Simulation summary

[r2SCAN+rVV10] PbSc2Se4 [Pnma, no. 62]: cell volume per atom = 24 Å³/atom
[r2SCAN] BaFe3CuAs3 [Pccm, no. 49]: cell volume per atom = 19 Å³/atom
[r2SCAN] Sc3Mg6ReAg8Sn9 [Imm2]: cell volume per atom = 23 Å³/atom
[r2SCAN] Hf12TlPbGe4C6 [P3]: cell volume per atom = 17 Å³/atom
[PBEsol] SrY9Ga2S8 [P2/m]: cell volume per atom = 22 Å³/atom
[r2SCAN+U] Ni7Rh2O10 [P-1]: cell volume per atom = 10 Å³/atom
[HSE06] Li3PS4 [Pmn21]: cell volume per atom = 20 Å³/atom
[r2SCAN] NaCaBiMoO6 [Pna2_1, no. 33]: cell volume per atom = 16 Å³/atom
[r2SCAN] Tl2Sc4Zr6N9 [P-3m1, no. 164]: cell volume per atom = 14 Å³/atom
[r2SCAN] Ni6BP2 [I4/mmm, no. 139]: cell volume per atom = 11 Å³/atom
[r2SCAN+D4] Fr3SbTe3 [Pnma]: cell volume per atom = 53 Å³/atom
[r2SCAN] Ti6TlB11 [P-6m2, no. 187]: cell volume per atom = 10 Å³/atom